Computed values

PBEsol predicts that Fe1 Sb2 Sc6 in P-62m has an electronic density of states near the Fermi level (within about 0.4 eV) of 0.971 states/eV per atom.
PBEsol predicts that a neutral Mn antisite on the Si site (Mn_Si) in Co4 Ga1 Mn2 Si1 in R-3m (32 atoms per supercell) has an electronic density of states near the Fermi level (within about 0.4 eV) of 0.497 states/eV per atom, a spin polarization P close to the Fermi level of 76.26 %, a total magnetic moment per cell of 39 Bohr magnetons and a maximum site-projected spin moment of 2.712 Bohr magnetons.